Calculated properties

Calculations on F on C's site next to Ti on Si's site in 4H-SiC [P63mc] (4H polytype, charge 0, spin 1/2, on the hexagonal site of Si and the quasi-cubic site of C, about Cs symmetry, nucleus: Si with 4 C at 1.88 to 1.90 Å, 5.21 Å from the atom with the most spin, mean of 2 alike) with PBEsol on HSE06 geometries (remark: the isotropic part lacks core polarization) yield an A_iso(²⁹Si) of -21.8 MHz and an axial spin-dipolar term b of the ²⁹Si A-tensor (A∥ = a_iso + 2b) of -1.41 MHz.
Calculations on a pair made of a substitutional S impurity and H at an interstitial site (S_Si–Hᵢ) in diamond cubic elemental silicon (charge 0, spin 1/2, about C3v symmetry, nucleus: Si with 4 Si at 2.35 to 2.36 Å, 5.88 Å from the atom with the most spin, mean of 3 alike) with r2SCAN on HSE06 geometries (remark: the cell is far too small for this state; the isotropic part lacks core polarization) yield an A_iso(²⁹Si) of -17.5 MHz and an axial spin-dipolar term b of the ²⁹Si A-tensor (A∥ = a_iso + 2b) of -0.38 MHz.